electron-impact fragmentation of GeFBr3 gas into the cation GeFBr2⁺ and the atomic anion Br⁻; r²SCAN-D4//ωB97X-D3(BJ) (remark: not checked against measurements); thermodynamic threshold (T = 0 K): 8.43 eV